Calculated properties

## OH-terminated α-Al2O3(0001) with a bridging-OH coverage of 15.3 per nm², reaction O-H* + O-AlMe(OiPr)* → (O)2Al(OiPr)* + CH4 (later ligand exchange; following O-H* + AlMe2(OiPr) → O-AlMe(OiPr)* + CH4; the grafted Al is bonded to one O and one OH of the surface), A = 1.37 nm² per surface cell
transition-state theory on rev-vdW-DF2//r2SCAN+rVV10 results
remark: r2SCAN+rVV10 missed its lab check on barriers
log10 of the rate constant in s⁻¹ at 100 °C: 1.1
log10 of the rate constant in s⁻¹ at 200 °C: 3.6
log10 of the rate constant in s⁻¹ at 300 °C: 5.3
log10 of the rate constant in s⁻¹ at 400 °C: 6.4

## clean Si(111)-2×2 adatom surface, reaction BH3(g) → BH2* + H* (dissociative adsorption; BH2 goes to the Si rest atom and H to the Si adatom) at an adatom and the nearest rest atom (bare Si and bare Si), A = 1.54 nm² per surface cell
transition-state theory on HSE06-D3(BJ)//r2SCAN+rVV10 results
remark: r2SCAN+rVV10 missed its lab check on barriers
log10 of the rate constant in s⁻¹ from the adsorbed state at 400 °C: 8.3
log10 of the rate constant in s⁻¹ from the adsorbed state at 600 °C: 9.2
log10 of the rate constant in s⁻¹ from the adsorbed state at 800 °C: 9.8
log10 of the rate constant in s⁻¹ from the adsorbed state at 1000 °C: 10.2

## clean (10-10) face of In0.25Ga0.75N, reaction NH3(g) → NH2* + H* (dissociative adsorption; NH2 goes to the Ga atom and H to the N atom) at two bonded surface atoms (bare Ga and bare N), A = 1.39 nm² per surface cell
transition-state theory on r2SCAN+rVV10 results
remark: this method missed its lab check on barriers; one random arrangement of the alloy
log10 of the rate constant in s⁻¹ from the adsorbed state at 700 °C: 9.3
log10 of the rate constant in s⁻¹ from the adsorbed state at 900 °C: 10.0
log10 of the rate constant in s⁻¹ from the adsorbed state at 1100 °C: 10.5

## Si(001)-(2×1), bare except at the reaction site, reaction PH2* → PH* + H* (decomposition of an adsorbed fragment; the group's H moves to a surface Si atom that is two bonds from its site, and its P atom bonds to a surface Si atom that is two bonds from its site) at the two atoms of one dimer (Ge-PH2 and Ge-H), A = 2.36 nm² per surface cell
transition-state theory on rev-vdW-DF2//r2SCAN+rVV10 results
remark: r2SCAN+rVV10 missed its lab check on barriers; a bare dimer is flat rather than buckled in some state
log10 of the rate constant in s⁻¹ at 400 °C: 5.8
log10 of the rate constant in s⁻¹ at 600 °C: 7.4
log10 of the rate constant in s⁻¹ at 800 °C: 8.4
log10 of the rate constant in s⁻¹ at 1000 °C: 9.1

## 2×2 Ga adatom structure of clean GaN(000-1), reaction NH3(g) → NH2* + H* (dissociative adsorption; NH2 goes to the Ga adatom and H to the N rest atom) at an adatom and the nearest rest atom (bare Ga and bare N), A = 1.05 nm² per surface cell
transition-state theory on r2SCAN+rVV10 results
remark: this method missed its lab check on barriers
log10 of the rate constant in s⁻¹ from the adsorbed state at 700 °C: 11.6
log10 of the rate constant in s⁻¹ from the adsorbed state at 900 °C: 11.7
log10 of the rate constant in s⁻¹ from the adsorbed state at 1100 °C: 11.8

## otherwise H-covered Ge(110), reaction Cl* + H* → HCl(g) (recombinative desorption) at two bonded surface atoms (Ge-Cl and Ge-H), 1.36 nm² cell
transition-state theory on HSE06-D3(BJ)//r2SCAN+rVV10 with a CCSD(T) cluster correction results
remark: r2SCAN+rVV10 missed its lab check on barriers; the products lie above the transition state
log10 of the rate constant in s⁻¹ at 300 °C: -5.6
log10 of the rate constant in s⁻¹ at 400 °C: -2.8
log10 of the rate constant in s⁻¹ at 500 °C: -0.7

## hydroxylated α-cristobalite SiO2(101) with 4.9 single silanols per nm², reaction O-HfCl3* + H2O → O-HfCl2(OH)* + HCl (co-reactant's ligand exchange; following O-H* + HfCl4 → O-HfCl3* + HCl; the grafted Hf is bonded to one O and one OH of the surface), A = 1.63 nm² per surface cell
transition-state theory on HSE06-D3(BJ)//r2SCAN+rVV10 results
remark: r2SCAN+rVV10 missed its lab check on barriers; the products lie above the transition state
log10 of the rate constant in s⁻¹ from the adsorbed state at 400 °C: 6.7

## hydrogen-covered Si(001)-(2×1) surface, apart from the reaction site, with one antimony atom in the nearest equivalent top-layer site that has no bond to the reaction site, reaction SiHCl3(g) → SiHCl2* + Cl* (dissociative adsorption) at the two atoms of one dimer (bare Si and bare Si), Sb without H, 2.36 nm² supercell
transition-state theory on rev-vdW-DF2//r2SCAN+rVV10 results
remark: r2SCAN+rVV10 missed its lab check on barriers
log10 of the rate constant in s⁻¹ from the adsorbed state at 800 °C: 10.9
log10 of the rate constant in s⁻¹ from the adsorbed state at 1000 °C: 11.0

## β-Si3N4(0001) with 6.0 NH2 and 6.0 NH per nm², etch step (*N)2(*NH)Zr(NH2) + HCl(g) → (*N)2(*NH)ZrCl + NH3(g) (HCl replacing NH2; Zr in place of the reacting Si atom; the site also has a dative bond to *NH), 1.50 nm² cell
transition-state theory on rev-vdW-DF2//r2SCAN+rVV10 results
remark: r2SCAN+rVV10 missed its lab check on barriers; a barrierless path may exist; a higher saddle may lie on the way; the products lie above the transition state; the saddle covers only a later part of the step; the saddle may be that of another motion
log₁₀ k at 25 °C (barrier crossing from the start of the path, k in s⁻¹): 7.7
log₁₀ k at 250 °C (barrier crossing from the start of the path, k in s⁻¹): 9.9
log₁₀ k at 600 °C (barrier crossing from the start of the path, k in s⁻¹): 11.1

## (100)-oriented β-ZrF4 surface, ligand transfer F* + SiCl(CH3)3 → Cl* + SiF(CH3)3, which hands Cl to a top Zr atom (originally bonded to 6 F), surface area of 1.54 nm² per cell
transition-state theory on rev-vdW-DF2//r2SCAN+rVV10 results
remark: r2SCAN+rVV10 missed its lab check on barriers; a lower path may exist
log10 of the rate constant (s⁻¹) from the adsorbed state at 150 °C: 1.5
log10 of the rate constant (s⁻¹) from the adsorbed state at 250 °C: 3.6
log10 of the rate constant (s⁻¹) from the adsorbed state at 350 °C: 5.0

## otherwise H-covered 4H-SiC(000-1) with bilayer steps, reaction PH3(g) → PH2* + H* (dissociative adsorption) at two neighbouring atoms of a step's edge (bare Si and bare Si), 2.62 nm² cell
transition-state theory on HSE06-D3(BJ)//r2SCAN+rVV10 results
remark: r2SCAN+rVV10 missed its lab check on barriers; a barrierless path may exist; a spin crossing wasn't calculated
log10 of the rate constant in s⁻¹ from the adsorbed state at 1100 °C: 12.4
log10 of the rate constant in s⁻¹ from the adsorbed state at 1350 °C: 12.5
log10 of the rate constant in s⁻¹ from the adsorbed state at 1600 °C: 12.6

## bare monoclinic HfO2(-111), ligand transfer O* + NbCl5 → O-NbCl4* + Cl*, which hands Cl to a top Hf atom (originally bonded to 6 O), 1.31 nm² cell
transition-state theory on rev-vdW-DF2//r2SCAN+rVV10 results
remark: not checked against measurements; a higher saddle may lie on the way
log10 of the rate constant (s⁻¹) from the adsorbed state at 150 °C: 7.7
log10 of the rate constant (s⁻¹) from the adsorbed state at 250 °C: 8.6
log10 of the rate constant (s⁻¹) from the adsorbed state at 350 °C: 9.2

## otherwise clean Si(001)-(2×1) with one subsurface P atom directly below the reaction site, reaction BH2* → BH* + H* (decomposition of an adsorbed fragment; the group's H moves to a surface Si atom that is three or more bonds from its site, and its B atom bonds to a surface Si atom that is two bonds from its site) at the two atoms of one dimer (Si-BH2 and Si-H), A = 2.36 nm² per surface cell
transition-state theory on HSE06-D3(BJ)//r2SCAN+rVV10 results
remark: r2SCAN+rVV10 missed its lab check on barriers; its electronic state is in doubt; the surface rearranged as it relaxed
log10 of the rate constant in s⁻¹ at 400 °C: 3.1
log10 of the rate constant in s⁻¹ at 600 °C: 5.4
log10 of the rate constant in s⁻¹ at 800 °C: 6.8
log10 of the rate constant in s⁻¹ at 1000 °C: 7.8

## clean Si(001) 2×1, reaction In (second layer) + Si (top layer) → In (top layer) + Si (second layer) (direct exchange between the top two layers; the two bonded atoms swap places directly, with no adatom or vacancy to help), A = 2.36 nm² per surface cell
transition-state theory on r2SCAN+rVV10 results
remark: not checked against measurements; the surface rearranged as it relaxed
log10 of the rate constant in s⁻¹ at 400 °C: 5.5
log10 of the rate constant in s⁻¹ at 600 °C: 7.3
log10 of the rate constant in s⁻¹ at 800 °C: 8.5
log10 of the rate constant in s⁻¹ at 1000 °C: 9.2

## hydroxylated ZrO2 (monoclinic) (-111), 4.5 bridging OH/nm^2, reaction O-H* + O-Hf(C5H5)(NMe2)2* → (O)2Hf(C5H5)(NMe2)* + HNMe2 (later ligand exchange; following O-H* + HfCp(NMe2)3 → O-Hf(C5H5)(NMe2)2* + HNMe2; the grafted Hf is bonded to two O of the surface), A = 1.33 nm² per surface cell
transition-state theory on r2SCAN+rVV10 results
remark: this method missed its lab check on barriers
log10 of the rate constant in s⁻¹ at 100 °C: 8.3
log10 of the rate constant in s⁻¹ at 200 °C: 9.1
log10 of the rate constant in s⁻¹ at 300 °C: 9.6
log10 of the rate constant in s⁻¹ at 400 °C: 10.0

## a-Si2N2O slab carrying 1.7 NH2, 3.4 OH and 3.4 NH per nm² of surface, etch step (*N)(*O)2Si(NH2) + HF(g) + H2O(g) → (*N)(*O)2SiF + H2O(g) + NH3(g) (HF replacing NH2, with H2O as the proton's relay), fourfold-coordinated Si, initially 1.63/1.64 Å from its O neighbors and 1.71/1.72 Å from its N neighbors, 1.71 Å bond dissociates, 1.18 nm² simulation cell
transition-state theory on r2SCAN+rVV10 results
remark: this method missed its lab check on barriers; its edge-sharing tetrahedra may be unusually reactive; one patch of a glass that a learned potential made; one site of one small amorphous model; the products lie above the transition state; the surface is metastable, as it has a lower form
log10 of the rate constant in s⁻¹ for reaction from the adsorbed state at 25 °C: 5.3
log10 of the rate constant in s⁻¹ for reaction from the adsorbed state at 250 °C: 8.2
log10 of the rate constant in s⁻¹ for reaction from the adsorbed state at 600 °C: 9.6

## bare Ru(0001), reaction SiH2* → SiH* + H* (further dissociation; following SiH4 → SiH3* + H* and then SiH3* → SiH2* + H*; the grafted Si is bonded to three Ru of the surface), 1.01 nm² cell
transition-state theory on r2SCAN+rVV10 results
remark: not checked against measurements; a ligand had already left the adsorbed group, unlike in the equation; the saddle may be that of another motion; the starting fragment isn't quite the equation's
log10 of the rate constant in s⁻¹ at 100 °C: 6.0
log10 of the rate constant in s⁻¹ at 200 °C: 7.5
log10 of the rate constant in s⁻¹ at 300 °C: 8.5
log10 of the rate constant in s⁻¹ at 400 °C: 9.2

## Mo(110) with a terrace F density of 0.9 per nm², etch step *MoF3 + *F → MoF4(g) (the Mo is an adatom, and takes F from the terrace), surface area of 1.12 nm² per cell
transition-state theory on RPBE//r2SCAN+rVV10 results
remark: not checked against measurements; a structure isn't fully relaxed; the path was followed in a higher electronic state; the products lie above the transition state
log10 of the rate constant for crossing the barrier (in s⁻¹) at 25 °C: 7.1
log10 of the rate constant for crossing the barrier (in s⁻¹) at 250 °C: 9.5
log10 of the rate constant for crossing the barrier (in s⁻¹) at 600 °C: 10.8

## clean (110) face of GaSb, reaction In (adatom) + Ga (top layer) → In (top layer) + Ga (adatom) (an adatom's exchange into the top layer), A = 1.58 nm² per surface cell
transition-state theory on RPBE//r2SCAN+rVV10 results
remark: not checked against measurements
log10 of the rate constant in s⁻¹ at 400 °C: 5.8
log10 of the rate constant in s⁻¹ at 550 °C: 7.1
log10 of the rate constant in s⁻¹ at 700 °C: 8.0

## clean (10-10) face of GaN, reaction Mg (adatom) + Ga (top layer) → Mg (top layer) + Ga (adatom) (an adatom's exchange into the top layer), A = 1.32 nm² per surface cell
transition-state theory on rev-vdW-DF2//r2SCAN+rVV10 results
remark: not checked against measurements
log10 of the rate constant in s⁻¹ at 700 °C: 9.2
log10 of the rate constant in s⁻¹ at 900 °C: 9.8
log10 of the rate constant in s⁻¹ at 1100 °C: 10.3